Calculated properties

| crystal | space group | method | remark | heat of formation [eV per atom] |
|---|---|---|---|---|
| tin silicide (SnSi) | I-4m2 | PBEsol | - | 0.14 |
| AlGa<sub>3</sub>C<sub>2</sub>O<sub>2</sub> | Pm | MACE-MPA-0 (machine-learned potential) | doubtful: it includes the strain energy of another functional's geometry | -0.75 |